First-principles data

Q: What does r²SCAN on r²SCAN+rVV10 geometries give for a surface Mo atom (bonded to O and 10 Mo, and to C of the adsorbate; 1.1 Å below the adsorbate-free surface's top heavy atom; one of 2 alike) beside reacted GaMe3 (split into C2H6Ga (on O) and CH3 (on Mo)) on 0.5 ML O(3-fold hollow)/Mo(110)-(2×1) (adsorbate coverage of 0.89 per nm²) (remark: other products may be lower)?
A: The ground-state QTAIM charge of Mo is 0.57 e and the Bader charge on core-ionised Mo, counting the hole's positive charge is 0.12 e.